DFT results

Calculations on a Ti substitutional on Nb in niobium gallium carbide MAX phase (space group #194) (1 in 16) with HSE06 yield a near-Fermi-level density of states (DOS, window half-width ≈ 0.4 eV) of 0.317 states/eV per atom.
Calculations on a Hf substitutional on Y in YPdZn4 (space group #216) (1 in 4) with HSE06 (remark: doubtful: the cells may differ in a second way, such as a distortion that only some of them made, so their differences needn't come from the stated change) yield a near-Fermi-level density of states (DOS, window half-width ≈ 0.4 eV) of 0.462 states/eV per atom.
With HSE06, we obtain for CaRhCu4 (space group #216) a near-Fermi-level density of states (DOS, window half-width ≈ 0.4 eV) of 0.305 states/eV per atom.
Calculations on Y9ZrIn6 (space group #1) (middle pair) with r2SCAN yield a near-Fermi-level density of states (DOS, window half-width ≈ 0.4 eV) of 0.844 states/eV per atom and a pairwise interaction energy ΔE_int (positive = repulsive) of 0.607 eV.
Calculations on a neutral vanadium-on-Ir antisite (site 1 of 2) in VCrIr6 (space group #187) (24-atom cell) with PBEsol yield a near-Fermi-level density of states (DOS, window half-width ≈ 0.4 eV) of 0.717 states/eV per atom.
With r2SCAN, we obtain for a neutral W vacancy (site 2 of 5) in ordered TaW2.5Mo0.5N4 (space group #1) (32-atom cell) a near-Fermi-level density of states (DOS, window half-width ≈ 0.4 eV) of 0.356 states/eV per atom.
Calculations on I substituting for S (site 5 of 10) in Ta2NbMo2S10 (space group P1) (1 in 20) with r2SCAN+D3(BJ) yield a near-Fermi-level density of states (DOS, window half-width ≈ 0.4 eV) of 0.361 states/eV per atom.
Calculations on a Cd substitutional on Pd (site 2 of 4) in Pd9NiSn2 (space group #123) (11.1% Cd) with PBEsol yield a near-Fermi-level density of states (DOS, window half-width ≈ 0.4 eV) of 0.878 states/eV per atom, a spin polarisation near the Fermi level of -25.56 %, a net magnetic moment of the simulation cell (spin only) of 0.867 μ_B and a highest spin moment of any atom of 0.596 μ_B.